* C₁₅H₇Cl₂N₄O₂ [P2₁/c]: HSE12s calculated band gap 0.5 eV
* Cu₃TiZr₂ [P4/mmm]: SevenNet-l3i5 (machine-learned potential) lowest zone-center optical phonon frequency (negative if imaginary) 83.25 cm-1
* Ru₂BaSb₂ [I4/mmm]: LDA electronic density of states near the Fermi level (within about 0.2 eV) 0.376 states/eV per atom
* C₄H₆I₂N₂Zn [Cmcm], P = 0.5 GPa: mBEEF calculated minimum vertical band gap 4.309 eV
* MnIr4CuGa2 [P4/mmm]: PET-OMat-S (machine-learned potential) (remark: not the ground state) elastic stiffness constant C44 126.6 GPa, VRH Poisson's ratio 0.325, polycrystalline longitudinal sound velocity 4.750 km/s, isotropic aggregate VS 2.419 km/s, elastic Debye temperature θD 336.5 K
* Mo₂WTe₆ [C2/m], +2.4% (001) biaxial strain, out-of-plane dimension fixed: HISS (remark: doubtful: the average over energy may be far from the value at the Fermi level itself, and can even change the other way) electronic density of states near the Fermi level (within about 0.2 eV) 0.476 states/eV per atom
* AgCaTeF [P4/nmm], uniaxial strain ∥ [001]: +0.5%: TASK (remark: doubtful) directionally averaged hole effective mass (harmonic mean) 0.597 m_0
* Ni₂W₃Ta [Cmmm]: optPBE-vdW formation energy per atom 0.0 eV/atom